Computed values

Q: What does RPBE give for the coincidence interface of Si-terminated CoSi2(111) with Ru(0001) (domain matching at 7:13 surface unit cells, 5.2° twist, Ru carrying strains of 2% and 2%) (remark: not checked against measurements; an idealized interface)?
A: The W$_{cl}$ inside CoSi$_2$ (interfacial CoSi$_2$ layer stays attached) is 2.44 J/m2.

Task: estimate the r2SCAN on r2SCAN+rVV10 geometries result for the adsorbed product of the step O-H* + O-Si(SiCl3)Cl2* → (O)2Si(SiCl3)Cl* + HCl (earlier: Si2Cl6 binds at O-H and loses Cl as HCl; SiCl3 = trichlorosilyl) on a-InGaZnO$_4$ functionalized with OH at 6.9 groups/nm² (adsorbate coverage of 0.86 per nm²) (remark: one small patch, and a learned potential made the glass; the surface is metastable, as it has a lower form; the product may have lower forms).
Answer: vacuum-level shift upon adsorption (vs. the adsorbate-free surface) 0.28 eV

Q: What does HSE06 give for O vacancy near the amorphous Al$_2$O$_3$/amorphous SiO$_2$ interface (6.1 Å into the amorphous SiO2 from interface 1, total charge 0, reaction: among the atoms of Si-Si + H2, a step that breaks H-H and forms Si-H and Si-H) (remark: one path at one site in one model; a more direct path may be much lower; may include a change elsewhere in the stack; not checked against measurements)?
A: The energy at the top of the minimum-energy path relative to the unreacted neutral site and isolated H$_2$ is 1.03 eV.

Task: estimate the HSE06 result for Li on Al's site in CuAu-ordered GaAlAs2 (space group P-4m2) (an ordered alloy) (remark: a further charge may be stable).
Answer: highest stable charge state 0.00 e and lowest thermodynamically stable charge state -2 e

Q: What does rev-vdW-DF2 give for the surface step CH$_2$CH* + O* → C$_2$H$_2$* + OH* on the (321) face of molybdenum?
A: The carbon-hydrogen distance in the activated complex (bond being broken) is 1.35 Å, the H–O distance in the transition state, forming bond is 1.34 Å, the ν$_{imag}$ of the transition state (magnitude, slab frozen) is 1428 cm-1, the net atomic Bader charges summed over the adsorbate in the transition state is -1.95 e and the zero-point energy contribution to the forward activation barrier is -0.12 eV.

Task: estimate the r2SCAN+rVV10 result for GaMe2(OiPr) adsorbed on bare Cu(111) (molecularly adsorbed at 0.67 per nm²).
Answer: Q$_{Bader}$(adsorbate), net -0.22 e and work function change upon adsorption -0.49 eV

Task: estimate the HSE06 ΔSCF on r2SCAN+rVV10 geometries result for a surface C atom (bonded to 3 H, and to C of the adsorbate; 0.2 Å above the adsorbate-free surface's top heavy atom) beside reacted 2,2,6,6-tetramethyl-3,5-heptanedione (enol) (turned into C12H23O2 (with CH3 from the slab, on Si)) on SiO$_2$ (amorphous, Si-CH$_3$ coverage 4.1 nm⁻²) (adsorbate coverage of 0.34 per nm²) (remark: its lab check passed, but had no case like this; one small patch, and a learned potential made the glass; other products may be lower).
Answer: BE(C 1s) relative to E$_{vac}$ of the surface prior to adsorption (single-line experimental calibration) 289.40 eV

Q: What does rev-vdW-DF2 give for Ti substitutional at the Hf site of freestanding single-layer 1T-HfSe$_2$ (remark: such values missed their lab check)?
A: The (0/-) level relative to the valence band maximum is 0.63 eV, the (0/-) level's depth below the conduction band minimum is -0.07 eV and the absolute (0/-1) transition level (vacuum level = 0) is -5.06 eV.

Task: estimate the RPBE//rev-vdW-DF2 result for Al/Sc-terminated Al$_3$Sc(111) with adsorbed CH$_3$C(O)CHC(CH$_2$)O (remark: the same calculation in rev-vdW-DF2 missed its lab check).
Answer: formation energy w.r.t. CH$_4$(g) + H$_2$O(g) + H$_2$(g) 5.52 eV

Task: estimate the RPBE//rev-vdW-DF2 result for SiFI(ads) → SiF(ads) + I(ads) on C54-TiSi$_2$(131) (Si/Ti termination, a < b < c) (remark: no saddle was found on the path).
Answer: E$_a$ along the proposed path (from the adsorbed reactant) 0.07 eV

Task: estimate the r²SCAN result for an In atom (bonded to 6 O; 3.80 Å from the defect) at an O vacancy holding one H (charge -1; as H on metal; the missing O was bonded to 3 In and 1 Ga; nearest metals Ga at 1.6 Å, In at 1.7 Å, In at 2.3 Å, In at 2.5 Å and Ga at 3.7 Å) in amorphous phase of In-Ga-Zn-O with 3:2:1 cation stoichiometry (remark: such values missed their lab check, which had only other elements; a learned potential made the glass; it may ionize in a larger cell; metals trap two of the electrons, and in HSE06 such forms are almost never as stable as charge +1).
Answer: C_Q(¹¹⁵In) 124 MHz and EFG asymmetry parameter η 0.27

Q: What does HSE06 ΔSCF on r2SCAN+rVV10 geometries give for a C atom (bonded to 3 H and C) of intact adsorbed acetic acid on clean Si(100)-p(2×2) with buckled dimers (adsorbate coverage of 0.85 per nm²)?
A: The BE(C 1s) relative to E$_{vac}$ of the surface prior to adsorption (single-line experimental calibration) is 289.40 eV.

Task: estimate the scalar-relativistic MP2 result for a single gas-phase pair of neutral Be and Lu atoms (zero of energy at infinitely separated atoms, lowest electronic state obtained) (remark: not checked against measurements).
Answer: potential energy of interaction with the atoms 2.4 Å apart -0.074 eV

Q: What does transition-state theory on r2SCAN+rVV10 give for Mo(CO)6 adsorbed on a full inhibitor layer of trichloro(propyl)silane (bound by Si(nPr)Cl3 + H* → SiC3H7Cl2* + HCl; 2.6 per nm²) on amorphous Si3N4 with 4.3 NH2 and 4.3 NH per nm² (1.16 nm² cell) (remark: not checked against measurements; one patch of a glass that a learned potential made; the slab has a lower form; with estimated vibrations)?
A: The Arrhenius E$_{des}$ for intact molecular desorption at 250 °C is 0.49 eV, the log₁₀ of the Arrhenius prefactor for desorption of the intact molecule, in s⁻¹, at 250 °C is 16.4, the log10 of the molecular desorption rate constant in s⁻¹ at 150 °C is 10.6, the log10 of the molecular desorption rate constant in s⁻¹ at 250 °C is 11.7 and the log10 of the molecular desorption rate constant in s⁻¹ at 350 °C is 12.4.

Task: estimate the r²SCAN result for SiC (space group P63mc) (4H polytype, in shear on (10-11) along [-12-10], other stresses relaxed) (remark: on a coarse k-mesh that may miss the band edges).
Answer: band gap at the r2SCAN maximum stress 0.00 eV

Task: estimate the r2SCAN+rVV10 result for a freestanding HfO$_2$ membrane with (111) faces and 5 cation layers, derived from the centrosymmetric Pbcn polymorph (top and bottom surfaces each with 2 H$_2$O added per 48 Å², Miller indices of the 4.9 × 5.7 × 5.2 Å cell) (remark: not checked against measurements).
Answer: Δd_1,2/d$_{bulk}$ (cation layers counted from the surface, average of both surfaces) 0.5 % and Δd_2,3/d$_{bulk}$ (cation layers counted from the surface, average of both surfaces) 0.1 %

Task: estimate the PBEsol result for interstitial Hf in C (space group Fd-3m) (in the lowest form on its migration path) (remark: a rival form or path lies close; the same calculation in r2SCAN missed its lab check).
Answer: relaxation volume ΔV$_{rel}$ of the 0 charge state 25.9 Å^3

Task: estimate the r2SCAN-D4//ωB97X-D3(BJ) result for the gas-phase addition MoO2Cl2 + HCHO → Mo(HCOO)(OH)Cl2 (remark: not checked against measurements).
Answer: enthalpy of the singlet transition state for step 2 of 2 relative to the separated reactants at 298 K 165.8 kJ/mol

Q: What does r2SCAN+rVV10//rev-vdW-DF2 give for the reaction Cu(dmap)2(g) + 4 [AlH(CH3)2]2(g) → CuAl2(s) + 2 Al(dmap)(CH3)2(g) + 4 Al(CH3)3(g) + 4 H2(g) (dmap: 1-dimethylamino-2-propoxide) (remark: this method missed its lab check, putting depositions too far uphill)?
A: The reaction energy (electronic) is -2.40 eV, the reaction Gibbs energy at 200 °C with all gaseous species at partial pressures of 1 bar is -5.82 eV, the reaction Gibbs energy at 300 °C with all gaseous species at partial pressures of 1 bar is -6.47 eV and the reaction Gibbs energy at 400 °C with all gaseous species at partial pressures of 1 bar is -7.14 eV.

Q: What does rev-vdW-DF2 give for the (10-11) surface of WAl5 (space group P6322) (outer planes as cut: Al/Al/Al/Al at depths of 0.0/0.3/0.6/1.0 Å, number 1 by rising energy of 3 such terminations, which differ deeper down) (remark: not checked against measurements)?
A: The workfunction is 4.74 eV.

Task: estimate the r²SCAN result for an O atom (bonded to 3 In; 2.31 Å from the defect) at interstitial H (charge -1; as H on metal; nearest metals In at 1.8 Å, In at 1.9 Å, In at 2.8 Å, In at 2.9 Å and In at 3.5 Å) in In$_2$O$_3$ (amorphous) (remark: such values missed their lab check; a learned potential made the glass; usually not the lowest form at this charge).
Answer: NQCC C_Q for ¹⁷O 4.70 MHz and EFG asymmetry parameter η 0.66

Task: estimate the B3LYP-D4/C-PCM result for the transition state in the aqueous cleavage of the Ti-N bond of Ti(OOH)(OH)2-NHTi(OH)3 (a cluster model of titanium nitride in peroxide) by acid hydrolysis with H3O⁺ (3 further explicit waters, etchant at 1 mol/L, hydrolysis; at this point: Ti-N breaks).
Answer: Ti–N distance to the leaving group 2.963 Å and modulus of the imaginary frequency ω$_i$ 76 cm-1

Q: What does r²SCAN give for defective monoclinic ZrO$_2$ (P21/c) containing non-charge-compensated O vacancies, 1.56% of O sites (in its most stable orientation for a coherent match to the (001) plane of the polar polymorph under -2% biaxial strain, Zr$_{32}$O$_{63}$ supercell) (remark: not checked against measurements)?
A: The average clamped static dielectric constant is 19.2, the clamped out-of-plane static dielectric constant with the long axis normal to the film and the 2-fold axis in-plane is 16.1, the mean optical dielectric constant is 5.07, the smallest principal component of the clamped static dielectric tensor is 15.9, the middle principal static relative permittivity at fixed strain is 20.3 and the maximum principal value of the clamped static dielectric tensor (constant strain) is 21.3.

Q: What does r²SCAN give for a Ga atom (bonded to 4 O; 3.26 Å from the defect) at interstitial H (charge -1; as H on metal; nearest metals In at 1.8 Å, Ga at 2.4 Å, Zn at 2.6 Å, Zn at 2.7 Å and Ga at 3.3 Å) in amorphous phase of In-Ga-Zn-O with 1:1:4 cation stoichiometry (remark: such values missed their lab check; a learned potential made the glass; usually not the lowest form at this charge)?
A: The ⁷¹Ga quadrupole coupling constant (C_Q) is 13.6 MHz and the EFG asymmetry parameter η is 0.53.